DFT results

Ho-Th-Ir-Al compound Ho₅Th₃Ir₂Al₂ (F4̄3m, No. 216) by DFT (r2SCAN) → mass density 10.55 g/cm3, E_hull (compound itself excluded from the hull) 67 meV per atom, Fermi-level density of states 0.75 per eV per atom
DyAlO3 (Pnma) by SCAN → mass density 7.84 g/cm3 [measured: density = 7.702 g/cm³ (perovskite, from unit-cell volume)]
LiMn6Ge6 (P6/mmm) by DFT (r2SCAN) → mass density 6.93 g/cm3, E_hull (compound itself excluded from the hull) 31 meV per atom, cohesive energy (E_coh) 3.56 eV/atom, Fermi-level density of states 0.26 per eV per atom
AuThN (P4/nmm) by DFT (r2SCAN) → mass density 12.07 g/cm3, E_hull (compound itself excluded from the hull) -13 meV per atom, cohesive energy (E_coh) 6.14 eV/atom, Fermi-level density of states 0.03 per eV per atom
BeAl₂SiAs₄ (I4̄2m, No. 121) by DFT (r2SCAN) → mass density 3.88 g/cm3, E_hull (compound itself excluded from the hull) 27 meV per atom, cohesive energy (E_coh) 3.82 eV/atom
BaRu6O12 (P4/n) by DFT (r2SCAN) → mass density 6.73 g/cm3, E_hull (compound itself excluded from the hull) 13 meV per atom, cohesive energy (E_coh) 5.26 eV/atom, Fermi-level density of states 0.30 per eV per atom
Tl₇Pb₁₅Bi₅O (thallium lead bismuth oxide) (R3m, No. 160) by r2SCAN+rVV10 → mass density 11.14 g/cm3, E_hull (compound itself excluded from the hull) 78 meV per atom, cohesive energy (E_coh) 2.85 eV/atom, Fermi-level density of states 0.43 per eV per atom
GaO(NH₂) (P2, No. 3) by r2SCAN+rVV10 → mass density 4.02 g/cm3, cohesive energy (E_coh) 4.02 eV/atom